First-principles data

| Formula | Symmetry | System | Functional | Valence band maximum below the vacuum level [eV] |
|---|---|---|---|---|
| GaAl2N3 | P-3m1 | (11-20) surface, 5.8 Å film | r2SCAN | 4.81 |